First-principles data

DFT-LDA gives rhombohedral Ta₂W₃Nb₂ (R3̄m, #166) an atomic volume of 16.3 Å³ per atom.

CHGNet 0.3.0 (machine-learned potential) predicts that trigonal Hf₃Zr₆Ti₃Fe₂Se₄ (P31m, #157) (at 1.5 gigapascals) has an atomic volume of 18.4 Å³ per atom.